Calculated properties

Formula, Space group, Case, Functional, Remark, Result
gas-phase reaction Cu(hfac)(NH3) → Cu(hfac) + NH3, -, hfac: hexafluoroacetylacetonato, ωB97M-V//PBE0-D3(BJ), this method missed its lab check, bond dissociation enthalpy at 298 K 132.7 kJ/mol; Gibbs energy of reaction at 298 K and 1 bar 94 kJ/mol; Gibbs energy of reaction at 500 K and 1 bar 66 kJ/mol; Gibbs energy of reaction at 700 K and 1 bar 38 kJ/mol
Ti5Si3, P63/mcm, "antisite disorder, long-range order parameter 0.76, where 1 is ordered and 0 random", PBEsol, -, typical distance from Si to the nearest Si 2.71 Å; typical distance from Si to the nearest Ti 2.54 Å; typical distance from Ti to the nearest Ti 2.66 Å
"HNEtMe adsorbed on Si(100)-(2×1), with one OH and one H on each dimer, and every OH on the same side of the row", -, "coverage 0.85 per nm², intact", ωB97M-V//r2SCAN+rVV10, not checked against measurements, adsorption energy (negative if bound) -0.83 eV
the reaction CH2NH2* → CHNH2* + H* on Al-terminated θ-CuAl2(001), -, -, harmonic transition-state theory on RPBE//rev-vdW-DF2, -, "log10 of the forward rate constant in s⁻¹ (200 °C) -2.5; log10 of the forward rate constant in s⁻¹ (300 °C) 0.2; log10 of the forward rate constant in s⁻¹ (400 °C) 2.1; log10 of the backward rate constant in s⁻¹ (300 °C, per site at unit coverages) -0.4"
loss of Cl⁻ from MoH2Cl2 on gas-phase electron attachment to leave neutral MoH2Cl, -, -, B2GP-PLYP-D3(BJ)//ωB97X-D3(BJ), not checked against measurements, thermochemical threshold energy at 0 K 0.52 eV
gas-phase ion-pair formation e⁻ + SiCpCl3 → SiCpCl2⁺ + Cl⁻ + e⁻, -, -, ωB97M-V//ωB97X-D3(BJ), not checked against measurements, thermochemical threshold energy at 0 K 7.62 eV
"ZrO2(-111) (monoclinic phase, bare surface)", -, "reaction Zr* + SiBr4(g) → [1 Si in Zr's place]* + ZrBr4(g) at a top Zr atom (originally bonded to 6 O), 1.33 nm² cell", rev-vdW-DF2//r2SCAN+rVV10, not checked against measurements, reaction energy of the conversion 0.65 eV
surface reaction CO2(a) → CO(a) + O(a) on the Si termination of hexagonal MoSi2(10-11), -, -, optB88-vdW//rev-vdW-DF2, not checked against measurements, reaction energy (each species adsorbed separately) -1.08 eV